formula  functional  remark  n-type barrier height [eV]  p-type barrier height [eV]
Zr2Se(100)/CaO(100)  r2SCAN+rVV10 with HSE06 band edges  this method failed a lab check: a barrier's change between two metals on one substrate  2.14  3.17